Simulation summary

crystal; symmetry; method; result
LiScTiB6; No. 183; r2SCAN; "shear elastic modulus 128 GPa; elastic modulus (E) 298 GPa"
copper(I) vanadate; No. 121; r2SCAN+U; formation energy -1.34 eV/atom